With AM05, we obtain for Zr3VIn2C2 (P3m1) a density of states within about 0.4 eV of the Fermi level of 0.451 states/eV per atom.